Calculated properties

Al2VCl8 (space group C2/c) was studied in r²SCAN+U+rVV10, where its rms displacement along one axis at 0 K (Al) equals 0.058 Å, its rms displacement along one axis at 0 K (V) equals 0.051 Å and its rms displacement along one axis at 0 K (Cl) equals 0.065 Å.
Within r²SCAN+U, cubic Be3 Mn4 O12 Se1 Si3 (space group P-43n) is found to have a rms displacement along one axis at 0 K (Be) of 0.058 Å, a rms displacement along one axis at 0 K (Mn) of 0.045 Å, a rms displacement along one axis at 0 K (Si) of 0.041 Å, a rms displacement along one axis at 0 K (O) of 0.056 Å and a rms displacement along one axis at 0 K (Se) of 0.043 Å.
Within r²SCAN, rhombohedral F6 Li1 Os1 (space group R-3) is found to have a rms displacement along one axis at 0 K (Li) of 0.091 Å, a rms displacement along one axis at 0 K (Os) of 0.034 Å and a rms displacement along one axis at 0 K (F) of 0.067 Å.
triclinic Er<sub>2</sub>(C<sub>2</sub>O<sub>4</sub>)(HPO<sub>3</sub>)<sub>2</sub>·4H<sub>2</sub>O (space group P-1) was studied in r²SCAN, where its rms displacement along one axis at 0 K (Er) equals 0.032 Å, its rms displacement along one axis at 0 K (H) equals 0.145 Å, its rms displacement along one axis at 0 K (C) equals 0.056 Å, its rms displacement along one axis at 0 K (P) equals 0.044 Å and its rms displacement along one axis at 0 K (O) equals 0.069 Å.